Computed values

compound	space group	theory	E_mix (ref. RbCN and CsCN, both Pmmn) [meV/atom]
Cs3RbC4N4	Fmm2	hybrid DFT (HSE06)	1.231